r2SCAN, with HSE06's ε∞ gives Ti2Ta3V3O16 in P-1 a highest vibration at Γ, with the longitudinal shift of 852 cm⁻¹ and a largest principal refractive index of 2.40.
DFT-PBEsol gives ZrTi3N3 in Cm a volume of 11.4 Å³ per atom.
DFT (r2SCAN) predicts that BaSO4 in Pnma has a density of 4.45 g/cm³, an energy above competing phases of -156 meV/atom and a cohesive energy of 5.15 eV/atom. In experiments on BaSO4 (Pnma), the density is 4.5 g/cm³ (barite, pure) and the cohesive energy is 2929 kJ/mol (298 K, standard enthalpy of atomisation).
hybrid DFT (HSE06) gives PtSnS in P213 a calculated band gap of 1.14 eV.
hybrid DFT (HSE06) gives LiInP in P63/mmc a volume of 20.8 Å³ per atom.
HSE06, on the structure from r2SCAN+D4, of the electrons alone, at long wavelengths predicts that ZrI2 in P63/mmc has a birefringence in HSE06 of 1.491 and a refractive index in HSE06 of 3.322.
DFT (r2SCAN) gives MnFe3GeSi3 in R3 a density of 6.74 g/cm³, a cohesive energy of 4.56 eV/atom and a states at Fermi level of 0.285 per eV per atom.
DFT (r2SCAN) predicts that chalcopyrite CuAlS2 in I-42d (temperature: 300) has a lattice thermal conductivity in its best direction at 300 K by the Boltzmann equation in r2SCAN of 7.05 W/(m K), a mean lattice thermal conductivity with one isotope of each element at 300 K by the Boltzmann equation in r2SCAN of 7.01 W/(m K), a share of the heat-carrying phonons' scattering that is by four-phonon collisions at 300 K by the Boltzmann equation in r2SCAN of 14.8 %, a free path beyond which half of the heat is carried at 300 K by the Boltzmann equation in r2SCAN of 313.5 nm, a lattice thermal conductivity along a at 300 K by the Boltzmann equation in r2SCAN of 7.05 W/(m K) and a lattice thermal conductivity along b at 300 K by the Boltzmann equation in r2SCAN of 7.05 W/(m K).
DFT (r2SCAN) predicts that Li2ZrBi2 in P-3m1 has a shear modulus of 25 GPa and a Young's modulus of 63 GPa.
r2SCAN+rVV10 gives the (230) Cs3AsTe4 surface in Pnma a surface energy of 0.26 J/m².
DFT (r2SCAN) predicts that AgZn2AlSe4 in I-42m has a bulk modulus of 63 GPa.
DFT (r2SCAN) predicts that marcasite-type FeSe2 in Pnnm has a net moment of 0.00 μB per atom.
DFT (r2SCAN) predicts that Hf3TiPt4Sn4 in P-43m has a shear modulus of 71 GPa and a Young's modulus of 183 GPa.
hybrid DFT (HSE06) gives Hg2TaNbH2S4 in P3m1 a calculated band gap of 0.73 eV.
DFT (r2SCAN) predicts that the (122) YOF surface in P4/n has a surface energy of 0.97 J/m².
DFT (r2SCAN) gives chalcopyrite CdSnP2 in I-42d a bulk modulus of 65 GPa.